{"formula": "HfCo4Ni", "sg": "No. 216", "xc": "r²SCAN", "5d orbital population per Hf atom (occupied states)": 3.3, "centroid of the occupied Hf 5d PDOS (EF = 0) [eV]": -2.97, "3d orbital population per Co atom (occupied states)": 7.8, "centroid of the occupied Co 3d PDOS (EF = 0) [eV]": -2.97, "3d orbital population per Ni atom (occupied states)": 8.8, "centroid of the occupied Ni 3d PDOS (EF = 0) [eV]": -2.00}
{"formula": "Mn2FeGe", "sg": "No. 123", "xc": "r²SCAN", "3d orbital population per Mn atom (occupied states)": 5.7, "centroid of the occupied Mn 3d PDOS (EF = 0) [eV]": -2.80, "3d orbital population per Fe atom (occupied states)": 6.8, "centroid of the occupied Fe 3d PDOS (EF = 0) [eV]": -2.44, "4s orbital population per Ge atom (occupied states)": 1.5, "centroid of the occupied Ge 4s PDOS (EF = 0) [eV]": -9.73}
{"formula": "Ba6Rh2PdAu", "sg": "No. 146", "xc": "r²SCAN", "5d orbital population per Au atom (occupied states)": 9.9, "centroid of the occupied Au 5d PDOS (EF = 0) [eV]": -4.71}
{"formula": "Pt(NH3)2(NO2)2", "sg": "C2/m", "xc": "r2SCAN+rVV10", "5d orbital population per Pt atom (occupied states)": 8.5, "occupied Pt 5d band center relative to the valence band maximum [eV]": -1.39, "2p orbital population per O atom (occupied states)": 4.5, "occupied O 2p band center relative to the valence band maximum [eV]": -3.39, "2p orbital population per N atom (occupied states)": 3.4, "occupied N 2p band center relative to the valence band maximum [eV]": -6.41}
{"formula": "Y3AlTe", "sg": "C2/m", "xc": "r2SCAN+rVV10", "5p orbital population per Te atom (occupied states)": 4.5, "centroid of the occupied Te 5p PDOS (EF = 0) [eV]": -4.06}
{"formula": "Ti8Nb", "sg": "No. 139", "xc": "r²SCAN", "3d orbital population per Ti atom (occupied states)": 2.9, "centroid of the occupied Ti 3d PDOS (EF = 0) [eV]": -1.25, "4d orbital population per Nb atom (occupied states)": 4.6, "centroid of the occupied Nb 4d PDOS (EF = 0) [eV]": -1.68}
{"formula": "La4Sn2Si", "sg": "No. 12", "xc": "r²SCAN", "5p orbital population per Sn atom (occupied states)": 2.9, "centroid of the occupied Sn 5p PDOS (EF = 0) [eV]": -1.70, "3p orbital population per Si atom (occupied states)": 2.9, "centroid of the occupied Si 3p PDOS (EF = 0) [eV]": -1.60}
{"formula": "Pb9TiO11", "sg": "No. 75", "xc": "r2SCAN+rVV10", "2p orbital population per O atom (occupied states)": 4.9, "occupied O 2p band center relative to the valence band maximum [eV]": -2.59}
{"formula": "Ba6AsN2Br3", "sg": "No. 12", "xc": "r2SCAN+rVV10", "2p orbital population per N atom (occupied states)": 4.8, "occupied N 2p band center relative to the valence band maximum [eV]": -0.41, "4p orbital population per Br atom (occupied states)": 5.7, "occupied Br 4p band center relative to the valence band maximum [eV]": -4.10}
{"formula": "Cs2NiIrO6", "sg": "No. 164", "xc": "r2SCAN+U", "5p orbital population per Cs atom (occupied states)": 6.0, "occupied Cs 5p band center relative to the valence band maximum [eV]": -6.56, "3d orbital population per Ni atom (occupied states)": 8.0, "occupied Ni 3d band center relative to the valence band maximum [eV]": -3.92, "5d orbital population per Ir atom (occupied states)": 6.1, "occupied Ir 5d band center relative to the valence band maximum [eV]": -4.68}
{"formula": "CaTeO3", "sg": "P21/c", "xc": "r²SCAN", "5s orbital population per Te atom (occupied states)": 1.3, "occupied Te 5s band center relative to the valence band maximum [eV]": -7.94, "5p orbital population per Te atom (occupied states)": 2.0, "occupied Te 5p band center relative to the valence band maximum [eV]": -3.84, "2p orbital population per O atom (occupied states)": 5.1, "occupied O 2p band center relative to the valence band maximum [eV]": -2.09}
{"formula": "YMnNiSi2", "sg": "No. 119", "xc": "r²SCAN", "3p orbital population per Si atom (occupied states)": 3.2, "centroid of the occupied Si 3p PDOS (EF = 0) [eV]": -3.57}